Simulation summary

Task: estimate the PBEsol result for Cd4 Se1 Te3 (space group P-43m).
Answer: electron band mass 0.05 m₀

Q: What does PBEsol give for Cd2 Cs1 Na1 Sb2 (space group P-3m1) (+3% strain applied along the [1-100] axis)?
A: The density of electronic states g(E) within roughly 0.2 eV on either side of the Fermi level is 0.075 states/eV per atom, the total energy per atom referenced to zero strain is 3.936 meV/atom and the σ (uniaxial, tension positive) is 1.379 GPa.